DFT results

Q: What does r²SCAN+rVV10 give for the reaction O-AlMeCl* + H2 → O-AlHCl* + CH4 (co-reactant's ligand exchange; following O-H* + AlMe2Cl → O-AlMeCl* + CH4; the grafted Al is bonded to one O and one OH of the surface) on (101) surface of α-cristobalite SiO2 with 4.9 Q³ silanols per nm² (1.63 nm² surface cell)?
A: The final length of the Al-H bond formed in the reaction is 1.57 Å.